Simulation summary

NiLi2CuO4 in P2/m; DFT (r2SCAN); mean Li-site bond distance (CN = 2) 2.121 Å